r²SCAN gives V3Al in Pm-3n, #223 a volume of 14.2 A^3/atom.

r2SCAN+rVV10 predicts that Ti5Sn2S12 in C2/m, #12 has a volume of 21.6 A^3/atom.

r2SCAN+U gives Rb3CoO3Br in P6_3/m, #176 a volume of 23.6 A^3/atom.

HSE06 predicts that chalcopyrite BeSiAs2 in I-42d has a volume of 18.9 A^3/atom.